DFT results

Calculations on Cl(Se) (site 6 of 6) in Pt3SnS2Se6 (P3m1) (4.17% Cl) with r2SCAN+D3(BJ) yield a lattice constant a of 3.703 Å, a lattice constant c of 21.92 Å, a mean distance from the doped site to its 3 nearest neighbours of 2.560 Å and a change in volume per atom of 0.391 %.

Calculations on C(N) in rock-salt ZrN (Fm-3m) (6.25% C) with r²SCAN yield a lattice constant a of 4.596 Å, a mean distance from the doped site to its 6 nearest neighbours of 2.281 Å and a change in volume per atom of 0.527 %.

Calculations on Sn(Al) in AlH3 (R-3c) (under -1.6% of biaxial strain in the (0001) plane, 1 in 16) with GGA-PBE yield a lattice constant a of 4.419 Å, a lattice constant c of 12.21 Å, a mean distance from the doped site to its 6 nearest neighbours of 1.886 Å and a change in volume per atom of 2.778 %.

Calculations on TiVO4 (P-421m) with GGA-PBEsol yield a lattice constant a of 4.562 Å, a lattice constant c of 5.765 Å, a density of 4.507 g/cm³, a mean distance to the nearest neighbour of 1.895 Å and a shortest distance between two atoms of 1.870 Å.

Calculations on Sn(In) (next to 4 As) in Ga2In2As3Sb (R3m) (1 in 8) with GGA-PBEsol yield a lattice constant a of 4.253 Å, a lattice constant c of 41.62 Å, a mean distance from the doped site to its 4 nearest neighbours of 2.650 Å and a change in volume per atom of 0.865 %.

Calculations on N substituting for O (site 2 of 3) in GeSi2O6 (C2) (16.7% N) with GGA-PBEsol yield a lattice constant a of 8.851 Å, a lattice constant b of 4.884 Å, a lattice constant c of 5.506 Å, a mean distance from the doped site to its 2 nearest neighbours of 1.765 Å and a change in volume per atom of 0.995 %.

With rev-vdW-DF2, we obtain for SnGeSeTe (P21/m) a lattice constant a of 4.743 Å, a lattice constant b of 4.149 Å, a lattice constant c of 11.44 Å, a density of 5.871 g/cm³, a mean distance to the nearest neighbour of 2.732 Å and a β of the conventional cell of 90.52 °.

With GGA-PBE, we obtain for Ca(Y) in AgYF4 (R-3m) (1 in 4) a lattice constant a of 3.928 Å, a lattice constant c of 19.81 Å, a mean distance from the doped site to its 8 nearest neighbours of 2.385 Å and a change in volume per atom of -3.556 %.